First-principles data

Si2H6 adsorbed on Ni/Si-terminated NiSi(111) precovered with 6.9 Cl per nm², 1.16 nm² cell; r2SCAN+rVV10//rev-vdW-DF2 (remark: the same calculation in rev-vdW-DF2 missed its lab check on clean surfaces; an adsorbed state may be short-lived; it binds differently on the clean surface); change in adsorption energy from the clean surface (positive if weaker): 0.07 eV
SiH2I2 adsorbed on Si-terminated C54-TiSi2(111) precovered with 4.4 CH3CH(CH3)O per nm², 1.36 nm² cell; optB88-vdW//rev-vdW-DF2 (remark: the same calculation in rev-vdW-DF2 missed its lab check on clean surfaces; the surface itself rearranges; the layer rearranges into a lower form than its reference; an adsorbed state may be short-lived; a pose with a barely broken bond is lower; it may split as it lands; the search may have missed a lower arrangement of the layer; it binds differently on the clean surface); change in adsorption energy from the clean surface (positive if weaker): 0.09 eV
MoCp2Cl2 adsorbed on Mo(110) precovered with 9.1 CO per nm², 1.75 nm² cell; RPBE//rev-vdW-DF2 (remark: the same calculation in rev-vdW-DF2 missed its lab check on clean surfaces; an adsorbed state may be short-lived; it may split as it lands; it binds differently on the clean surface); change in adsorption energy from the clean surface (positive if weaker): 1.54 eV
SiHI2 adsorbed on Si-terminated Mo3Si(110) precovered with 3.7 N(CH3)2 per nm², 1.35 nm² cell; rev-vdW-DF2 (remark: this method missed its lab check on clean surfaces; the layer rearranges into a higher form than its reference, and a lower one may exist; an adsorbed state may be short-lived; the search may have missed a lower arrangement of the layer); change in adsorption energy from the clean surface (positive if weaker): 0.76 eV